First-principles data

| Formula | Symmetry | Theory | Cell volume per atom [Å3/atom] |
|---|---|---|---|
| BaZn3Al2 | P6/mmm | DFT (r2SCAN) | 20.4 |
| Zn4TeSe3 | Pmn21 | r²SCAN+rVV10 | 23.8 |